compound  system  method  remark  result
InGaZnO4 quenched into the amorphous state at 270 K ps⁻¹  O atom (bonded to 2 In and 1 Ga; to 2 In, 1 Ga and 1 Zn without the defect; 2.64 Å from the defect) at an O vacancy holding one H (charge -1; as H on metal; the missing O was bonded to 1 In, 1 Ga and 1 Zn; nearest metals Zn at 1.6 Å, In at 2.0 Å, Ga at 2.5 Å, Zn at 3.1 Å and Zn at 3.5 Å)  DFT-r2SCAN  not checked against measurements; a learned potential made the glass; it may ionize in a larger cell; metals trap two of the electrons, and in HSE06 such forms are almost never as stable as charge +1; includes a lasting rearrangement of the glass; without the cell's charged background, about 0.2 eV higher per unit of positive charge; with the core hole its sign may differ  initial-state O 1s binding-energy shift (relative to its element's mean in the defect-free film) -0.28 eV; initial-state O 1s binding-energy shift (relative to the same atom without the defect) -0.34 eV
CF3 on the (101) face of low-cristobalite SiO2 bearing 4.9 single silanol groups per nm²  coverage 0.61 per nm², intact  r2SCAN+rVV10  at best metastable, as a reacted form is lower in r2SCAN+rVV10  shortest nonbonded distance from adsorbate C to surface Si 3.52 Å; largest change in C-F bond length on adsorption 0.008 Å